First-principles data

formula; space group; system; theory; remark; result
amorphous InGaZnO_x (In/Ga/Zn molar ratio 2/1/2); -; "O atom (bonded to 2 In and 1 Zn; 3.92 Å from the defect) at an O vacancy with one H 2.2 Å away (charge -1; as H on metal; the missing O was bonded to 1 In and 3 Zn; the metals nearest to the vacant site are Zn at 1.5 Å, In at 1.9 Å, Zn at 2.4 Å, Zn at 2.5 Å and Zn at 3.7 Å)"; HSE06 on r²SCAN geometries; "such values missed their lab check; a learned potential made the glass; metals trap two of the electrons, and in HSE06 such forms are almost never as stable as charge +1"; ¹⁷O quadrupole coupling constant (C_Q) 6.57 MHz
wurtzite ZnO; P63mc; N on O's site next to N on O's site, charge -1, Cs symmetry, local vibrational mode: the highest of 3, shared by the defect's N and N; r2SCAN meta-GGA; may lie within the host's longitudinal optical band; "mode kinetic energy fraction on the defect N with the shorter nearest-neighbor N–Zn distance 0.53; fractional contribution to the mode's kinetic energy from the defect nitrogen atom whose nearest zinc neighbour is further away 0.26; mode KE fraction on one Zn (1.92 Å from defect N) 0.03; mode KE fraction on one Zn (1.93 Å from defect N) 0.02; inclination to the crystallographic c axis of the motion of whichever defect N is nearer to its closest Zn 88 °"
(0001) face of beta-Si3N4 carrying 6.0 NH2 and 6.0 NH groups per square nanometer; -; "etch step (*N)2SiF2 + HCl(g) + NH3(g) → (*N)SiClF2 + *NH + NH3(g) (HCl breaking the Si-N back bond, with NH3 as the proton's relay; once the site has reacted with 1 HF; the site also has a dative bond to *NH2), simulation cell of 1.50 nm²"; HSE06-D3(BJ)//r²SCAN+rVV10 with a ωB97M-V cluster correction; "not checked against measurements; other bonds change too"; "reaction energy from separated reactants to separated products -0.48 eV; energy of the adsorbed products relative to the separated reactants -0.47 eV"
diamond cubic elemental silicon; Fd-3m; Pt–Sn defect pair (Pt_Si–Sn_Si), global-minimum configuration found for each charge state; r2SCAN meta-GGA; -; "lowest eigenvalue of the elastic dipole tensor in charge state +1, with the Fermi level at the VBM (positive for lattice expansion) 2.9 eV; P_2 (principal elastic dipole components ordered P_1 ≤ P_2 ≤ P_3, positive = expansive), q = +1, E_F = E_VBM 4.2 eV; most positive principal value of the elastic dipole tensor for charge state +1, Fermi level pinned at the VBM (positive for an expansive defect) 12.2 eV"
outward diffusion of C at the TiN(100) surface; -; 1.4 carbon atoms per square nanometer, reaching the best surface site from the best buried site no deeper than 2.15 Å; r²SCAN+rVV10 + harmonic transition-state theory on rescaled rev-vdW-DF2 geometries and vibrations; "not checked against measurements; a host atom moved far off its site"; "rate constant at 200 °C expressed as log₁₀(k/s⁻¹) -0.2; rate constant at 300 °C expressed as log₁₀(k/s⁻¹) 2.2; rate constant at 400 °C expressed as log₁₀(k/s⁻¹) 3.8"
In-site-doped In2O3 (Ia-3) with [Nb]/([Nb] + [In]) = 1.56% (4.8×10²⁰ cm⁻³); -; neutral impurity under periodic boundary conditions, site surrounded by 6 O, site-symmetry group 2, cell held at the undoped r2SCAN lattice, without spin-orbit coupling; r2SCAN meta-GGA; "not checked against measurements; the Fermi level is uncertain"; Fermi level relative to the conduction band minimum 1.181 eV
non-crystalline In-Zn oxide of metal composition In:Zn = 1:5; -; "O atom (bonded to 4 Zn; 3.00 Å from the defect) at interstitial H (charge -1; as H on metal; nearest metals Zn at 1.7 Å, Zn at 1.7 Å, Zn at 2.9 Å, Zn at 3.1 Å and Zn at 3.2 Å)"; HSE06 on r²SCAN geometries; "such values missed their lab check; a learned potential made the glass; usually not the lowest form at this charge"; ¹⁷O quadrupole coupling constant (C_Q) 2.78 MHz
MgZnO2 (Pmc21) with Nb on 6.25% of the Mg sites (1.3×10²¹ cm⁻³); -; ordered alloy, periodic array of neutral dopants, at the undoped r2SCAN lattice, no spin-orbit coupling; TASK on r²SCAN geometries; not checked against measurements; "Nb contribution to the conduction band minimum 2.7 %; energy of the minority-spin conduction band edge relative to the majority-spin edge 0.099 eV"
CsCl-type RuAl Σ3 (111)[1-10] symmetric tilt boundary with Ni replacing Al; -; solute coverage 1.62 atoms/nm²; r²SCAN + Landauer transport; "this method missed its lab check on pure metals' clean boundaries; may not be converged; its magnetic state is unsure"; "RA_↑ 3.62 fΩ m²; spin-down specific resistance 3.69 fΩ m²"
amorphous SiO2 with a monoclinic HfO2(001) overlayer; -; "O atom (bonded to 2 Si at 1.61 to 1.67 Å with an angle of 131°; 3.4 Å from the defect's centre; 2.7 Å into the amorphous SiO2 from the interface) at an O vacancy with added 2 F (charge 0; 0.1 Å into the amorphous SiO2 from the interface) in a stack"; r²SCAN ΔSCF on HSE06 geometries; "atoms' shifts narrowly missed their lab check; one small model of the interface; atoms move off their sites"; O 1s binding energy shift with respect to the same atom without the defect -0.03 eV
interstitial H in amorphous In2O3 (in cells of 150 atoms); -; average over sites; HSE06 (relaxed in HSE06) + transition-state theory with r²SCAN prefactors; "a learned potential made the glass; not checked against measurements; in r2SCAN it would probably ionise first at most sites; a larger cell would probably lower r2SCAN's barrier at most sites"; "log10(rate/s⁻¹) at T = 100 °C, metal-bound H hopping to another metal by the lowest-barrier path, charge -1 2.3; log10(rate/s⁻¹) at T = 250 °C, metal-bound H hopping to another metal by the lowest-barrier path, charge -1 5.4; log10(rate/s⁻¹) at T = 400 °C, metal-bound H hopping to another metal by the lowest-barrier path, charge -1 7.2"
the reaction AlCl* → Al* + Cl* on Al/Rh-terminated RhAl(110) precovered with 8.9 O per nm²; -; 1.01 nm² cell; r²SCAN+rVV10//rev-vdW-DF2; "the same calculation in rev-vdW-DF2 missed its lab check on clean surfaces' barriers; the saddle has no imaginary mode on a rigid slab; the surface itself rearranges; the layer rearranges into a higher form than its reference, and a lower one may exist; may include a further rebuilding of the surface"; TS energy shift, covered minus clean surface, gas-referenced -1.13 eV
first intermediate of Si–O bond scission in Si(OH)2F-OSiH3 (SiO2 cluster model) by HF in water; -; "6 further explicit waters, etchant at 1 mol/L, associative path; at this point: adduct"; ωB97M-V/SMD//B3LYP-D4; -; "Si-O WBO (bond to leaving group) 0.68; net atomic charge of the silicon centre from intrinsic atomic orbitals 1.94 e; leaving-oxygen IAO charge -1.02 e"
ReBr4 + Br channel of gas-phase ReBr5 dissociation; -; -; CCSD(T)//ωB97X-D3(BJ); not checked against measurements; bond dissociation energy at 0 K 2.00 eV
CuAl2 (copper dialuminide); I4/mcm; tungsten atoms randomly occupying aluminum lattice sites, defect-to-lattice-site ratio 6.2:100, corresponding to 9% of the aluminum positions; DFT (PBEsol); -; DOS at E_F 0.37 states/(eV atom)
alpha-TeO2; P41212; Re on Te's site; r2SCAN meta-GGA; this charge state isn't settled; "d_NN(Re–O) at q = -3 1.74 angstrom; off-centre displacement of the Re atom at charge -3 0.53 angstrom"